DFT results

We ran HSE06 ΔSCF on r2SCAN+rVV10 geometries on an N atom (in C11H25HfN3; bonded to H, 2 C and Hf; donating an H bond to O; N-C 1.47 to 1.48 Å, N-Hf 2.31 Å) of reacted HfCp(NMe2)3 (turned into C11H25HfN3 (with H2 from the slab, on O)) on α-quartz SiO2(0001) surface at a geminal hydroxyl coverage of 9.7 nm⁻² (coverage = 0.70/nm2) (remark: not checked against measurements; other products may be lower) and found that its core-level N 1s binding-energy shift (relative to N bonded to 2 C and Hf in gaseous HfCp(NMe2)3, a mean over 3 such atoms) is 2.58 eV.